Computed values

Q: What does ωB97M-V//PBE0-D3(BJ) give for the gas-phase reaction Al(dmp)3 → Al(dmp)2 + dmp (dmp: 3-dimethylaminopropyl) (remark: not checked against measurements)?
A: The bond dissociation enthalpy, ΔH_298 is 356.5 kJ mol⁻¹, the Gibbs energy change on reaction at 298 K and 1 bar is 288 kJ mol⁻¹, the Gibbs energy change on reaction at 500 K and 1 bar is 240 kJ mol⁻¹ and the Gibbs energy change on reaction at 700 K and 1 bar is 191 kJ mol⁻¹.

Task: estimate the CCSD(T)//PBE0-D3(BJ) result for the gas-phase reaction InBr3(OMe2) → InBr3 + Me2O.
Answer: bond dissociation enthalpy, ΔH_298 95.7 kJ mol⁻¹

Task: estimate the PBE0-D3(BJ) result for the gas-phase reaction B(NMe2)2(OH) → B(NMe2)2 + OH (remark: not checked against measurements).
Answer: bond dissociation enthalpy, ΔH_298 568.5 kJ mol⁻¹ and ΔS_rxn at 298 K and 1 bar 163 J/(mol K)

Task: estimate the PBE0-D3(BJ) result for the gas-phase reaction Co(tfac)2 → Co(tfac) + tfac (tfac: trifluoroacetylacetonato) (remark: not checked against measurements).
Answer: bond dissociation enthalpy, ΔH_298 446.2 kJ mol⁻¹ and ΔS_rxn at 298 K and 1 bar 206 J/(mol K)